Computed values

Pt3Se4Te2 in P3m1, indium at the platinum position (site 3 of 3), on 1 of 12 sublattice sites by PBE => density of electronic states g(E) within roughly 0.4 eV on either side of the Fermi level 0.274 states/eV per atom
half-Heusler MnNiSb, copper at the nickel position, 12.5% Cu doping by PW91 => density of electronic states g(E) within roughly 0.4 eV on either side of the Fermi level 0.272 states/eV per atom, net spin magnetic moment per cell 33 Bohr magnetons, largest on-site spin moment 3.964 Bohr magnetons
Ge4Si3C in R3m, neutral Ge vacancy (site 4 of 4), 32-atom cell by LDA => density of electronic states g(E) within roughly 0.4 eV on either side of the Fermi level 0.192 states/eV per atom
TaAs in P-6m2, C substituting for As, under +1.5% of biaxial strain in the (0001) plane, 5.56% C by PBE => density of electronic states g(E) within roughly 0.4 eV on either side of the Fermi level 0.258 states/eV per atom
Nb2TaN3 in Amm2 by SCAN => density of electronic states g(E) within roughly 0.4 eV on either side of the Fermi level 0.112 states/eV per atom
ordered PdSe0.75S1.25 in R3, iodine at the sulfur position (site 3 of 3), 10% I doping by r2SCAN => density of electronic states g(E) within roughly 0.4 eV on either side of the Fermi level 0.563 states/eV per atom
NbTiCN in I-4m2 by SCAN => density of electronic states g(E) within roughly 0.4 eV on either side of the Fermi level 0.333 states/eV per atom
CoNi2S4 in I41/amd by PBE => density of electronic states g(E) within roughly 0.4 eV on either side of the Fermi level 0.512 states/eV per atom
In2NAs in R3m, neutral arsenic-site vacancy, supercell of 28 atoms by vdW-DF-cx => density of electronic states g(E) within roughly 0.4 eV on either side of the Fermi level 0.140 states/eV per atom
Cu3Li in Pm-3m by PBEsol => density of electronic states g(E) within roughly 0.4 eV on either side of the Fermi level 0.286 states/eV per atom, Drude plasma energy ħω_p averaged over directions 7.670 eV, orientation-averaged ρλ product 7.877 10⁻¹⁶ Ω m², ΔE_mix vs. Fm-3m Li and Fm-3m Cu -9.211 meV atom⁻¹
InMg5 in P-62m, neutral indium-on-magnesium antisite (next to 2 In and 10 Mg), supercell of 36 atoms by PBE => density of electronic states g(E) within roughly 0.4 eV on either side of the Fermi level 0.358 states/eV per atom
Ti5ZrN6 in C2/m by PBEsol => density of electronic states g(E) within roughly 0.4 eV on either side of the Fermi level 0.396 states/eV per atom, Hill shear modulus 187.6 GPa, modulus of elasticity (Hill average) 462.4 GPa
Ti2CN in R-3m by rSCAN => density of electronic states g(E) within roughly 0.4 eV on either side of the Fermi level 0.307 states/eV per atom
Li2Si in R-3m, zinc at the lithium position (11-fold site), on 1 of 16 sublattice sites by PBE+D3 => density of electronic states g(E) within roughly 0.4 eV on either side of the Fermi level 0.186 states/eV per atom
CoMnSb6 in C2/m, neutral cobalt-on-manganese antisite, supercell of 32 atoms by PBEsol => density of electronic states g(E) within roughly 0.4 eV on either side of the Fermi level 0.400 states/eV per atom, spin polarization ratio near the Fermi energy -65.05 %, net spin magnetic moment per cell 5.971 Bohr magnetons, largest on-site spin moment 2.160 Bohr magnetons
HgLa in P4/mmm, cadmium at the mercury position, 25% Cd doping, +3% biaxial strain in the (001) plane by PBEsol => density of electronic states g(E) within roughly 0.4 eV on either side of the Fermi level 1.119 states/eV per atom